First-principles data

At the DFT-r2SCAN level, MnFe8Pt2Pd (Amm2) (+2.25% shear strain between [001] and [010]) (remark: not the ground state; doubtful: the cells may differ in a second way, such as a distortion that only some of them made, so their differences needn't come from the stated change) shows a DOS within ~0.4 eV of EF of 0.636 states/eV per atom.